PBEsol gives a neutral missing germanium atom in Cu9GeZn2 (space group P4/mmm, No. 123) (48-atom supercell) a density of states within about 0.4 eV of the Fermi energy of 0.304 states/eV per atom.

SG4 predicts that BiGePt2 (space group Pbcm, No. 57) has a density of states within about 0.4 eV of the Fermi energy of 0.456 states/eV per atom.

rVV10 predicts that MgNi4Y (space group F-43m, No. 216) has a density of states within about 0.4 eV of the Fermi energy of 0.914 states/eV per atom.

r2SCAN predicts that FeSc2Si2 (space group C2/m, No. 12) has a density of states within about 0.4 eV of the Fermi energy of 0.599 states/eV per atom.

r2SCAN+SOC predicts that a neutral lanthanum antisite on the indium site (12-fold site) in AuIn5La (space group P4/mmm, No. 123) (28-atom supercell) has a density of states within about 0.4 eV of the Fermi energy of 0.405 states/eV per atom.

MS1 predicts that HfScMn4Al8 (space group P4/mmm) has a density of states within about 0.4 eV of the Fermi energy of 0.521 states/eV per atom, a spin polarisation in the vicinity of the Fermi level of -11.14 % and a maximum spin magnetic moment on a single atom of 2.559 Bohr magnetons.

TM gives GeSiZr3 (space group C2/m, No. 12) a density of states within about 0.4 eV of the Fermi energy of 0.718 states/eV per atom.

optB88-vdW gives Cu2Te (space group C2/m) a density of states within about 0.4 eV of the Fermi energy of 0.230 states/eV per atom.

LDA predicts that cobalt substituting for chromium in Au5Cr (space group Cmmm, No. 65) (substituted fraction x = 1/4) has a density of states within about 0.4 eV of the Fermi energy of 0.532 states/eV per atom, a spin polarisation in the vicinity of the Fermi level of 30.79 %, a total magnetic moment per cell of 2.736 Bohr magnetons and a maximum spin magnetic moment on a single atom of 3.647 Bohr magnetons.

r2SCAN+rVV10 predicts that VNi3 (space group P63/mmc) has a density of states within about 0.4 eV of the Fermi energy of 0.845 states/eV per atom.

HSE06 gives Hf substituting for Ti in Ti2GaC MAX phase (space group P63/mmc) (1 in 16) a density of states within about 0.4 eV of the Fermi energy of 0.261 states/eV per atom.

HSE06 gives a neutral missing aluminum atom in AlLa3O (space group Pm-3m, No. 221) (40-atom supercell) a density of states within about 0.4 eV of the Fermi energy of 0.554 states/eV per atom.

LDA gives P substituting for N in antiperovskite Cr3GaN (space group Pm-3m) (1 in 8) a density of states within about 0.4 eV of the Fermi energy of 1.124 states/eV per atom.

v2-sregTM predicts that copper substituting for molybdenum in alpha-molybdenum diboride (space group P6/mmm, No. 191) (25% Cu-doped) has a density of states within about 0.4 eV of the Fermi energy of 0.436 states/eV per atom.

r2SCAN gives Rb substituting for K in K2AuBr4 (space group P4/mmm) (1 in 8) a density of states within about 0.4 eV of the Fermi energy of 0.314 states/eV per atom.

r2SCAN predicts that nickel substituting for manganese in AlMnRh2 (space group Fm-3m, No. 225) (substituted fraction x = 1/8) has a density of states within about 0.4 eV of the Fermi energy of 0.525 states/eV per atom, a spin polarisation in the vicinity of the Fermi level of 54.25 %, a total magnetic moment per cell of 32.69 Bohr magnetons and a maximum spin magnetic moment on a single atom of 3.847 Bohr magnetons.

r2SCAN+SOC gives a neutral Ti vacancy (site 5 of 5) in Ti4Ir3 (space group P-1) (28-atom cell) a density of states within about 0.4 eV of the Fermi energy of 0.794 states/eV per atom.

r2SCAN+SOC predicts that vanadium disilicide (space group P3212, No. 153) has a density of states within about 0.4 eV of the Fermi energy of 0.441 states/eV per atom.

rev-vdW-DF2 gives GePdTe (space group P213, No. 198) a density of states within about 0.4 eV of the Fermi energy of 0.332 states/eV per atom.

HISS gives arsenic substituting for sulfur (site 6 of 6) in NbS3SeSn (space group P3m1, No. 156) (substituted fraction x = 1/18) a density of states within about 0.4 eV of the Fermi energy of 0.275 states/eV per atom.

optB86b-vdW predicts that a neutral missing titanium atom (site 4 of 5) in Al11Ti5 (space group P4mm, No. 99) (32-atom supercell) has a density of states within about 0.4 eV of the Fermi energy of 0.469 states/eV per atom.

HSE06 predicts that Ag2Nb (space group P6/mmm, No. 191) has a density of states within about 0.4 eV of the Fermi energy of 0.262 states/eV per atom.

vdW-DF-C09 predicts that AlC4TaTi6 (space group P-6m2, No. 187) has a density of states within about 0.4 eV of the Fermi energy of 0.472 states/eV per atom.

LDA predicts that ordered PtSe0.5S0.5 (space group P4/mmm, No. 123) has a density of states within about 0.4 eV of the Fermi energy of 0.511 states/eV per atom.

BLYP gives a neutral missing tungsten atom (site 1 of 3) in ordered Ta0.5Nb0.5W3 (space group P4/mmm, No. 123) (32-atom supercell) a density of states within about 0.4 eV of the Fermi energy of 0.613 states/eV per atom.

vdW-DF3-opt1 gives Pt3Se4 (space group R-3m, No. 166) a density of states within about 0.4 eV of the Fermi energy of 0.346 states/eV per atom.

optPBE-vdW predicts that Mg5PtRh2 (space group Pbam, No. 55) has a density of states within about 0.4 eV of the Fermi energy of 0.410 states/eV per atom.

PBEsol gives Ta10Ge5Si (space group F222) a density of states within about 0.4 eV of the Fermi energy of 0.380 states/eV per atom.

PBEsol predicts that CuIn4Mn3 (space group I4/mmm, No. 139) (remark: not the ground state) has a density of states within about 0.4 eV of the Fermi energy of 0.608 states/eV per atom, a spin polarisation in the vicinity of the Fermi level of -27.00 %, a highest phonon frequency at q = 0 for the cell used in the calculation of 238.0 cm^-1 and a maximum spin magnetic moment on a single atom of 3.115 Bohr magnetons.

LDA gives a neutral As vacancy in Cu5SnAs (space group P4/mmm) (28-atom cell) a density of states within about 0.4 eV of the Fermi energy of 0.288 states/eV per atom.

HSE06 predicts that a neutral titanium antisite on the gallium site in Ga2InTi5 (space group I4/mcm, No. 140) (32-atom supercell) has a density of states within about 0.4 eV of the Fermi energy of 0.749 states/eV per atom.

HSE06 predicts that a neutral zinc antisite on the titanium site (site 3 of 3) in Ir6Ti5Zn (space group C2/m, No. 12) (24-atom supercell) has a density of states within about 0.4 eV of the Fermi energy of 0.302 states/eV per atom.